formula; case; theory; remark; reactive adsorption energy relative to the gas-phase molecule (negative = exothermic) [eV]
adsorbed GeH4 on bare Cu(111); coverage 1.14 per nm², reacted: split into GeH3 (on Cu) and H (on Cu), 1 Ge-H bond opened; rev-vdW-DF2; "the same calculation in r2SCAN+rVV10 missed its lab check; other products may be lower"; -0.81